DFT results

With r2SCAN on HSE06 geometries, we obtain for Sr on Zr's site next to Ta on Zr's site in monoclinic ZrO2 in P21/c (charge -2, spin 1/2, about C1 symmetry, nucleus: Zr with 7 O at 2.06 to 2.27 Å, 3.42 Å from the atom with the most spin) (remark: hardly checked against measurements for such a metal; the isotropic part is numerically unsure by about 3 MHz; the isotropic part lacks core polarization; in a test radical the isotropic part was over 25% off the all-electron value) an a$_{iso}$(⁹¹Zr) of -9.40 MHz.